Simulation summary

compound  symmetry  case  functional  result
TaW2  Fmmm, No. 69  -2.4% equibiaxial strain in (001)  MACE-MPA-0 (machine-learned potential)  strain energy Es 31.33 meV/atom; average of the two in-plane principal stresses (tension taken as positive) -12.89 GPa
Ga2LuAlO6  R3  -1% uniaxial strain along [0001]  GGA-PBE  V/N 10.5 Å^3/atom